{"compound": "trigonal Fe₈Ga₇BTe₈O₄₈", "space_group": "P3, #143", "method": "DFT-HSE06", "remark": "the magnetic order is undecided", "magnetic moment [μB/atom]": 0.0}